First-principles data

Calculations on Zr in place of one Si atom in the top plane of the Si/Ti-terminated Ti5Si3(0001) surface with RPBE on rescaled rev-vdW-DF2 geometries (remark: the same calculation in rev-vdW-DF2 missed its lab check on pure metals) yield a substitution energy of Zr for Si relative to bulk Zr and bulk Si of 2.54 eV and a ΔE_seg (this site minus the equivalent site at 5.1 Å depth) of -1.32 eV.

With DFT (r2SCAN), we obtain for indium in place of an titanium atom in amorphous TiSi (sample mean, one value per site) (remark: not checked against measurements; a learned potential made the glass) a ΔE_sub, reference: bulk In, bulk Ti of 2.02 eV.

With rev-vdW-DF2, we obtain for a single Rh-for-Ir substitution 0.6 Å under the terminating Si plane of IrSi(011) (indexed with b < a < c) (remark: this method missed its lab check on pure metals) a substitution energy of Rh for Ir relative to bulk Rh and bulk Ir of -0.37 eV and a ΔE_seg (this site minus the equivalent site at 3.5 Å depth) of 0.00 eV.

Calculations on Sc in place of one W atom 1.5 Å below the W(100) surface with r2SCAN+rVV10 on rescaled rev-vdW-DF2 geometries (remark: the same calculation in rev-vdW-DF2 missed its lab check on pure metals) yield a substitution energy of Sc for W relative to bulk Sc and bulk W of 0.65 eV and a ΔE_seg (this site minus the equivalent site at 4.6 Å depth) of -0.16 eV.

Calculations on the N-terminated (10-11) surface of epsilon-phase TaN containing one Sc-on-Ta point defect at a depth of 0.9 Å with r2SCAN+rVV10 on rescaled rev-vdW-DF2 geometries (remark: the same calculation in rev-vdW-DF2 missed its lab check on pure metals) yield a substitution energy of Sc for Ta relative to bulk Sc and bulk Ta of -1.08 eV and a ΔE_seg (this site minus the equivalent site at 3.3 Å depth) of -0.68 eV.

With DFT (r2SCAN), we obtain for K on W's site in amorphous WSi2 (mean over sites) (remark: not checked against measurements; a learned potential made the glass) a ΔE_sub, reference: bulk K, bulk W of 3.93 eV.

Calculations on Ag in place of one Al atom in the top plane of the Al-terminated NiAl(100) surface with RPBE on rescaled rev-vdW-DF2 geometries (remark: the same calculation in rev-vdW-DF2 missed its lab check on pure metals; the clean slab may be magnetic) yield a substitution energy of Ag for Al relative to bulk Ag and bulk Al of -0.01 eV.

With BEEF-vdW on rescaled rev-vdW-DF2 geometries, we obtain for substitutional S on the Si site 2.3 Å below the Mo/Si-terminated (110) surface of tetragonal MoSi2 (remark: the same calculation in rev-vdW-DF2 missed its lab check on pure metals) an E_f(S_Si) referenced to H2S(g) − H2(g) and solid Si of 1.18 eV and a ΔE_seg (this site minus the equivalent site at 4.5 Å depth) of -0.22 eV.

Calculations on the NiSi(010) slab with one Rh atom substituted at the Si site 3.3 Å below its Ni/Si-terminated surface (indexed with b < a < c) with RPBE on rescaled rev-vdW-DF2 geometries (remark: the same calculation in rev-vdW-DF2 missed its lab check on pure metals) yield a substitution energy of Rh for Si relative to bulk Rh and bulk Si of 0.85 eV and a ΔE_seg (this site minus the equivalent site at 5.0 Å depth) of -0.90 eV.

Calculations on one palladium atom incorporated on the aluminum sublattice of RhAl at 2.2 Å below the Al/Rh-terminated (110) face with rev-vdW-DF2 (remark: this method missed its lab check on pure metals) yield a substitution energy of Pd for Al relative to bulk Pd and bulk Al of 2.62 eV and a ΔE_seg (this site minus the equivalent site at 4.3 Å depth) of 0.12 eV.

With RPBE on r2SCAN geometries, we obtain for platinum in place of an tungsten atom in amorphous Ni55W45 (sample mean, one value per site) (remark: not checked against measurements; a learned potential made the glass; only 1 site gave a value) a ΔE_sub, reference: bulk Pt, bulk W of -0.29 eV.

Calculations on a single Pd-for-Ta substitution 1.2 Å under the terminating Si plane of TaSi2(10-12) with BEEF-vdW on rescaled rev-vdW-DF2 geometries (remark: the same calculation in rev-vdW-DF2 missed its lab check on pure metals) yield a substitution energy of Pd for Ta relative to bulk Pd and bulk Ta of 0.53 eV and a ΔE_seg (this site minus the equivalent site at 4.2 Å depth) of -1.43 eV.

With RPBE on rescaled rev-vdW-DF2 geometries, we obtain for I in place of one Si atom 2.8 Å below the Si/Ti-terminated C54-TiSi2(131) surface (axes a < b < c) (remark: the same calculation in rev-vdW-DF2 missed its lab check on pure metals) a substitution energy ΔE_sub (I source: HI gas minus 0.5 H2, Si sink: solid Si) of 2.87 eV and a ΔE_seg (this site minus the equivalent site at 4.6 Å depth) of 0.08 eV.

Calculations on zinc in place of an tantalum atom in amorphous Ta4N (sample mean, one value per site) with DFT (r2SCAN) (remark: not checked against measurements; a learned potential made the glass) yield a ΔE_sub, reference: bulk Zn, bulk Ta of 0.91 eV.

With PBEsol on r2SCAN geometries, we obtain for rhenium in place of an tantalum atom in amorphous Ta75Si25 (sample mean, one value per site) (remark: not checked against measurements; a learned potential made the glass) a ΔE_sub, reference: bulk Re, bulk Ta of -0.38 eV.

With RPBE on r2SCAN geometries, we obtain for platinum in place of an zirconium atom in amorphous Ru50Zr50 (sample mean, one value per site) (remark: not checked against measurements; a learned potential made the glass; only 1 site gave a value) a ΔE_sub, reference: bulk Pt, bulk Zr of 0.51 eV.

With RPBE on r2SCAN geometries, we obtain for magnesium in place of an ruthenium atom in amorphous Ru50Zr50 (sample mean, one value per site) (remark: not checked against measurements; a learned potential made the glass) a ΔE_sub, reference: bulk Mg, bulk Ru of 0.82 eV.

Calculations on silver in place of an nickel atom in amorphous Ni50Ta50 (sample mean, one value per site) with DFT (r2SCAN) (remark: not checked against measurements; a learned potential made the glass; only 2 sites gave a value) yield a ΔE_sub, reference: bulk Ag, bulk Ni of 1.82 eV.

Calculations on S_Mo in Mo(111) (site depth 2.5 Å) with BEEF-vdW on rescaled rev-vdW-DF2 geometries (remark: the same calculation in rev-vdW-DF2 missed its lab check on pure metals) yield an E_f(S_Mo) referenced to H2S(g) − H2(g) and solid Mo of 1.61 eV and a ΔE_seg (this site minus the equivalent site at 5.2 Å depth) of -0.02 eV.

Calculations on Zr in place of one Ti atom 4.2 Å below the Al-terminated γ-TiAl(110) surface (indices of the four-atom cell) with RPBE on rescaled rev-vdW-DF2 geometries (remark: the same calculation in rev-vdW-DF2 missed its lab check on pure metals) yield a substitution energy of Zr for Ti relative to bulk Zr and bulk Ti of 0.07 eV.

With r2SCAN+rVV10 on rescaled rev-vdW-DF2 geometries, we obtain for Ni_Ti in Ti(0001) (site depth 2.2 Å) (remark: the same calculation in rev-vdW-DF2 missed its lab check on pure metals; magnetic, but relaxed without spin) a substitution energy relative to bulk Ti and ferromagnetic bulk Ni of -0.15 eV and a ΔE_seg (this site minus the equivalent site at 4.5 Å depth) of -0.10 eV.

Calculations on Pd_Nb in Nb(110) (site depth 2.2 Å) with r2SCAN+rVV10 on rescaled rev-vdW-DF2 geometries (remark: the same calculation in rev-vdW-DF2 missed its lab check on pure metals) yield a substitution energy of Pd for Nb relative to bulk Pd and bulk Nb of -0.37 eV and a ΔE_seg (this site minus the equivalent site at 4.6 Å depth) of 0.57 eV.

Calculations on a single Rh-for-Ta substitution 1.3 Å under the terminating Al plane of Al3Ta(110) with RPBE on rescaled rev-vdW-DF2 geometries (remark: the same calculation in rev-vdW-DF2 missed its lab check on pure metals) yield a substitution energy of Rh for Ta relative to bulk Rh and bulk Ta of -0.25 eV and a ΔE_seg (this site minus the equivalent site at 4.0 Å depth) of 0.22 eV.

Calculations on Co in place of one Ru atom in the top plane of the Ru(10-11) surface with BEEF-vdW on rescaled rev-vdW-DF2 geometries (remark: the same calculation in rev-vdW-DF2 missed its lab check on pure metals) yield a substitution energy relative to bulk Ru and ferromagnetic bulk Co of 0.05 eV.

With RPBE on r2SCAN geometries, we obtain for Mg on Ir's site in amorphous Ir45Ta55 (mean over sites) (remark: not checked against measurements; a learned potential made the glass; only 2 sites gave a value) a ΔE_sub, reference: bulk Mg, bulk Ir of 1.27 eV.

Calculations on Pd_Al in Al(111) (site depth 2.4 Å) with rev-vdW-DF2 (remark: this method missed its lab check on pure metals) yield a substitution energy of Pd for Al relative to bulk Pd and bulk Al of -1.39 eV and a ΔE_seg (this site minus the equivalent site at 4.7 Å depth) of 0.06 eV.

With r2SCAN+rVV10 on rescaled rev-vdW-DF2 geometries, we obtain for Ni in place of one Ti atom 0.2 Å below the TiN(100) surface (remark: the same calculation in rev-vdW-DF2 missed its lab check on pure metals; run without spin, though it may be magnetic) a substitution energy relative to bulk Ti and ferromagnetic bulk Ni of 4.22 eV and a ΔE_seg (this site minus the equivalent site at 4.2 Å depth) of -0.28 eV.

With PBEsol on r2SCAN geometries, we obtain for boron in place of an ruthenium atom in amorphous Ru70Ta30 (sample mean, one value per site) (remark: not checked against measurements; a learned potential made the glass) a ΔE_sub, reference: bulk B, bulk Ru of -0.08 eV.

With RPBE on rescaled rev-vdW-DF2 geometries, we obtain for substitutional H on the Ni site 3.8 Å below the Ni-terminated δ-Ni2Si(100) surface (b < a < c setting, H off-centre in the vacancy, vacancy formation included) (remark: the same calculation in rev-vdW-DF2 missed its lab check on pure metals; the clean slab may be magnetic) a ΔE_sub for H replacing Ni, gas-phase ½ H2 and ferromagnetic solid Ni references of 1.87 eV.

Calculations on Sc in place of one Si atom 0.5 Å below the Si-terminated tetragonal WSi2(112) surface (Sc relaxes off the site) with r2SCAN+rVV10 on rescaled rev-vdW-DF2 geometries (remark: the same calculation in rev-vdW-DF2 missed its lab check on pure metals) yield a substitution energy of Sc for Si relative to bulk Sc and bulk Si of -0.98 eV and a ΔE_seg (this site minus the equivalent site at 4.4 Å depth) of -2.06 eV.

Calculations on the RuAl(110) slab with one Sn atom substituted at the Ru site 2.1 Å below its Al/Ru-terminated surface with rev-vdW-DF2 (remark: this method missed its lab check on pure metals) yield an impurity formation energy E_form for Sn in place of Ru, relative to the elemental solids α-Sn and Ru of 0.79 eV and a ΔE_seg (this site minus the equivalent site at 4.2 Å depth) of -0.60 eV.

With DFT (r2SCAN), we obtain for zirconium in place of an nickel atom in amorphous Ni50Ta50 (sample mean, one value per site) (remark: not checked against measurements; a learned potential made the glass; only 2 sites gave a value) a ΔE_sub, reference: bulk Zr, bulk Ni of 1.29 eV.